{"compound": "rubidium bismuth selenide (RbBiSe2)", "space_group": "R-3m", "method": "a fit to the RPA's screening (on r2SCAN's bands)", "inverse screening length [Å⁻¹]": 1.15}
{"compound": "sodium thallium selenide (NaTl3Se4)", "space_group": "I422", "method": "a fit to the RPA's screening (on r2SCAN's bands)", "inverse screening length [Å⁻¹]": 1.15}
{"compound": "SrMgSi", "space_group": "Pnma", "method": "a fit to the RPA's screening (on r2SCAN's bands)", "inverse screening length [Å⁻¹]": 1.15}
{"compound": "potassium silicide (KSi)", "space_group": "I-43m", "method": "a fit to the RPA's screening (on r2SCAN's bands)", "inverse screening length [Å⁻¹]": 0.86}
{"compound": "γ-CuI", "space_group": "F-43m", "method": "a fit to the RPA's screening (on r2SCAN's bands)", "inverse screening length [Å⁻¹]": 1.24}
{"compound": "Pb2BrCl3", "space_group": "Pmn21", "method": "a fit to the RPA's screening (on r2SCAN's bands)", "inverse screening length [Å⁻¹]": 1.24}
{"compound": "ZnS2O7", "space_group": "P21", "method": "a fit to the RPA's screening (on r2SCAN's bands)", "inverse screening length [Å⁻¹]": 1.39}
{"compound": "calcium mercury iodide (CaHg2I2)", "space_group": "P-3m1", "method": "a fit to the RPA's screening (on r2SCAN's bands)", "inverse screening length [Å⁻¹]": 1.13}
{"compound": "strontium tin sulfide (SrSnS2)", "space_group": "P21/c", "method": "a fit to the RPA's screening (on r2SCAN's bands)", "inverse screening length [Å⁻¹]": 1.22}
{"compound": "Sr6N3ICl2", "space_group": "P-3m1", "method": "a fit to the RPA's screening (on r2SCAN's bands)", "inverse screening length [Å⁻¹]": 1.26}
{"compound": "LaBN2", "space_group": "R-3c", "method": "a fit to the RPA's screening (on r2SCAN's bands)", "inverse screening length [Å⁻¹]": 1.41}
{"compound": "NaAgI2", "space_group": "P4/mmm", "method": "a fit to the RPA's screening (on r2SCAN's bands)", "inverse screening length [Å⁻¹]": 1.18}
{"compound": "B2 KCl", "method": "a fit to the RPA's screening (on r2SCAN's bands)", "inverse screening length [Å⁻¹]": 1.34}
{"compound": "cesium rubidium silver hydride (CsRbAg2H4)", "space_group": "I-4", "method": "a fit to the RPA's screening (on r2SCAN's bands)", "inverse screening length [Å⁻¹]": 1.20}
{"compound": "cesium calcium thorium oxide (Cs2CaThO4)", "space_group": "Pnnm", "method": "a fit to the RPA's screening (on r2SCAN's bands)", "inverse screening length [Å⁻¹]": 1.34}
{"compound": "K4HgAs2", "space_group": "R-3m", "method": "a fit to the RPA's screening (on r2SCAN's bands)", "inverse screening length [Å⁻¹]": 1.04}